According to BEEF-vdW, Sr2MgNiIn6 (P-3m1) has an electronic density of states near the Fermi level (within about 0.2 eV) of 0.541 states/eV per atom.
According to BEEF-vdW, a (11-20)-oriented CoPtGe₄ surface (R-3m) (t_film = 8.1 Å) has an electronic density of states near the Fermi level (within about 0.2 eV) of 0.555 states/eV per atom.
At the HSE06 level, a (101)-oriented RhPdBi₄ surface (P4/mmm) (t_film = 3.9 Å) (remark: doubtful: the k-mesh, or the interpolation on it, may be too coarse) shows an electronic density of states near the Fermi level (within about 0.2 eV) of 0.434 states/eV per atom.
At the HSEsol level, a (0001)-oriented Ir₃Rh surface (P6₃/mmc) (t_film = 11.0 Å) shows an electronic density of states near the Fermi level (within about 0.2 eV) of 0.844 states/eV per atom.
At the r2SCAN level, a (111)-oriented Po surface (Pm-3m) (t_film = 11.4 Å) (remark: doubtful) shows an electronic density of states near the Fermi level (within about 0.2 eV) of 0.794 states/eV per atom.
At the r²SCAN+SOC level, a (110)-oriented AgCu₆ surface (Immm) (t_film = 8.4 Å) shows an electronic density of states near the Fermi level (within about 0.2 eV) of 0.308 states/eV per atom.
According to r2SCAN, Zr₂Ti₂BiSb (I4mm) has an electronic density of states near the Fermi level (within about 0.2 eV) of 0.622 states/eV per atom.
At the r²SCAN+rVV10 level, a (101)-oriented Y₄ScAg₅ surface (P4/mmm) (t_film = 10.3 Å) shows an electronic density of states near the Fermi level (within about 0.2 eV) of 0.723 states/eV per atom.
According to r2SCAN, a (110)-oriented ScZrN₂ surface (P4/mmm) (t_film = 11.3 Å) has an electronic density of states near the Fermi level (within about 0.2 eV) of 0.276 states/eV per atom.
According to HISS, a (010)-oriented AgAuS₂ surface (C2/m) (t_film = 5.4 Å) has an electronic density of states near the Fermi level (within about 0.2 eV) of 0.548 states/eV per atom.
At the HSE06 level, a (110)-oriented Sc₃Te₂Se₂ surface (C2/m) (t_film = 11.1 Å) shows an electronic density of states near the Fermi level (within about 0.2 eV) of 0.226 states/eV per atom.
At the PBEsol level, a (110)-oriented Hf₂Au₃Cu surface (P4mm) (t_film = 9.8 Å) (remark: doubtful) shows an electronic density of states near the Fermi level (within about 0.2 eV) of 0.354 states/eV per atom.